Simulation summary

Calculations on the 16-formula-unit anatase TiO₂ cell containing 1 Bi_Ti and 1 F_O (lowest arrangement found, stress-free) with r²SCAN+rVV10 (remark: this method missed its lab check; the rutile cell can't hold a distortion that may lower it; these methods wrongly put other TiO2 phases below rutile) yield an energy relative to the rutile phase of -2.2 meV per formula unit.
With HSE06 on r²SCAN geometries, we obtain for an O atom (bonded to 1 In, 1 Ga and 1 Zn; 2.62 Å from the defect) at an O vacancy with one H 2.8 Å away (charge -1; as H on metal; the missing O was bonded to 2 Ga and 2 Zn; the metals nearest to the vacant site are Ga at 1.5 Å, Ga at 1.6 Å, Zn at 2.5 Å, Zn at 2.8 Å and Ga at 3.6 Å) in amorphous InGaZnO₄ with a low mass density of 5.24 g cm⁻³ (remark: such values missed their lab check; a learned potential made the glass; metals trap two of the electrons, and in HSE06 such forms are almost never as stable as charge +1) a quadrupole coupling C_Q of ¹⁷O of 5.44 MHz.
Calculations on the gas-phase ion-pair formation e⁻ + Ti(OMe)4(AsH3) → Ti(OMe)3(AsH3)⁺ + OCH3⁻ + e⁻ with r²SCAN-D4//ωB97X-D3(BJ) (remark: not checked against measurements) yield a thermochemical threshold energy at 0 K of 7.77 eV.
Calculations on AlF₃ + GeH₂ → Al(GeH₂F)F₂ (insertion, gas phase) with transition-state theory with Eckart tunneling on ωB97M-V//ωB97X-D3(BJ) (remark: this method missed its lab check on rates; overstated, as the saddle lies below the reactants; may be far slower at low pressure) yield a log10 of the rate constant in cm³ molecule⁻¹ s⁻¹ (100 °C, high-pressure limit) of -9.5, a log10 of the rate constant in cm³ molecule⁻¹ s⁻¹ (200 °C, high-pressure limit) of -9.5, a log10 of the rate constant in cm³ molecule⁻¹ s⁻¹ (300 °C, high-pressure limit) of -9.8 and a log10 of the rate constant in cm³ molecule⁻¹ s⁻¹ (400 °C, high-pressure limit) of -10.2.
With PBE0-D3(BJ)//ωB97X-D3(BJ), we obtain for the protonolysis reaction W(OH)₃Cl₂(g) + H₂O(g) → W(OH)₄Cl(g) + HCl(g) (remark: the same calculation in ωB97M-V missed its lab check on activation energies; the saddle lies below the separated products; a structure keeps a stray imaginary mode; strong spin-orbit coupling is left out) an activation enthalpy at 298 K (from separated reactants, doublet path) of 9.6 kJ/mol.
With r²SCAN+rVV10, we obtain for Zr on Ga's site in GaAlSb2 [P-4m2] (an ordered alloy) a Bader charge of the Zr atom (defect charge +1) of 1.57 e and a Bader charge of the Zr atom (defect charge 0) of 1.42 e.
Calculations on the forward step dmap* + HCOOH* → Hdmap* + HCOO* on nickel(111) (Hdmap: 1-dimethylamino-2-propanol, dmap: 1-dimethylamino-2-propoxide) with rev-vdW-DF2 (remark: not checked against measurements) yield a reaction energy (each species adsorbed separately) of 0.13 eV.
Calculations on a non-defective N atom near the Si₄O₅N₂/Si(001) interface (0.1 Å into the amorphous Si4O5N2 from interface 2, total charge +1, reaction: H in a bond of the channel → H on the interface's N) with DFT-r2SCAN (remark: one path at one site in one model; the reactants have a lower arrangement; not checked against measurements) yield a forward barrier of 1.31 eV and a reaction energy (final less initial state) of -0.52 eV.
Calculations on an O atom (bonded to 3 Ga; 2.32 Å from the defect) at interstitial H (charge -1; as H on metal; nearest metals Ga at 1.5 Å, Ga at 2.6 Å, Ga at 3.4 Å, Ga at 3.4 Å and Ga at 3.5 Å) in amorphous Ga₂O₃ (a-Ga₂O₃) with LAK on r²SCAN geometries (remark: such values missed their lab check; a learned potential made the glass; usually not the lowest form at this charge) yield a quadrupole coupling C_Q of ¹⁷O of 6.40 MHz.
With PBEsol on HSE06 geometries, we obtain for a pair made of the O vacancy and an Al atom occupying a Si lattice site in zirconium orthosilicate (ZrSiO₄) [I4₁/amd] (charge 0, spin 1/2, about Cs symmetry, nucleus: Al with 3 O at 1.71 to 1.72 Å, part of the defect and with the most spin) (remark: the isotropic part lacks core polarization) an isotropic ²⁷Al hyperfine coupling a of 285 MHz and an axial ²⁷Al hyperfine coupling b (A∥ = a + 2b) of 23.7 MHz.
With r²SCAN+rVV10, we obtain for ZrCl₄ adsorbed on β-Si₃N₄(0001) carrying 6.0 Cl atoms and 6.0 NH groups per square nanometre (coverage 0.67 per nm², intact) a deformation energy of the surface of 0.00 eV, a deformation energy of the adsorbate of 0.00 eV, an interaction energy of the deformed adsorbate and surface of -0.34 eV, a nonlocal dispersion term of the adsorption energy of -0.25 eV, a zero-point energy change on adsorption of 0.01 eV and a highest harmonic wavenumber of the adsorbate of 424 cm-1.
With r²SCAN+rVV10 on r²SCAN geometries, we obtain for one impact of a neutral 25 eV F atom on fluorine-terminated silicon (100) in the 2×1 reconstruction (one F at each end of every dimer) (incident along the normal, on a line that passes 1.31 Å from Si 2.5 Å below the top and 0.63 Å from Si 3.9 Å below the top, slab at 0 K, at the moment of the greatest force on the projectile) (remark: not checked against measurements; one trajectory, not a mean) a potential energy (relative to the slab at rest and the projectile far away) of 11.58 eV.
Calculations on an ordered monolayer of the carboxylic acid C7HF5O2 (R-COOH → RCOO* + ½ H2, R = pentafluorophenyl) on pristine Co(0001) (3.17 molecules per nm², 2 per cell) with rev-vdW-DF2 (remark: not checked against measurements) yield a reaction energy per molecule (from the uncoated surface and the gas, negative if favourable) of -1.45 eV, a reaction energy per area (from the uncoated surface and the gas, negative if favourable) of -4.6 eV/nm² and a work function of the uncoated surface of 5.23 eV.
Calculations on a Re atom occupying a Mg lattice site in magnesia (MgO) [Fm3̄m] (net spin 1 μB at charge 0 and 0 μB at charge -1) with DFT-HSE06 yield a mass-weighted displacement ΔQ between the charge states (0/-1) of 1.13 amu^½ Å and a largest displacement of an atom between the charge states (0/-1) of 0.09 Å.
Calculations on Hf substituted at the Ni position in non-crystalline Ni₅₀Zr₅₀ (mean over sites) with RPBE on r²SCAN geometries (remark: the same calculation in r2SCAN missed its lab check; a learned potential made the glass; some hops differ from the host atom's; only 1 site gave a value; sites were chosen for an easy hop of the host's atom) yield an activation energy of the vacancy hop relative to Ni's own (barrier difference less binding) of -0.60 eV.
Calculations on CH3CH2CH2CH3 adsorbed on Ir(100) with detailed balance with unit sticking on r²SCAN+rVV10//rev-vdW-DF2 (remark: the same calculation in rev-vdW-DF2 missed its lab check on binding energies) yield a log10 of the desorption rate constant in s⁻¹ (200 °C) of 8.0, a log10 of the desorption rate constant in s⁻¹ (300 °C) of 9.3 and a log10 of the desorption rate constant in s⁻¹ (400 °C) of 10.2.